Simulation summary

Formula & Symmetry & System & Functional & Surface energy σ [J/m^2] \\
\hline
Ca$_3$Cu$_2$Al$_7$ & C2/m, no. 12 & (100) face, 13.5-Å-thick slab & r²SCAN & 1.08 \\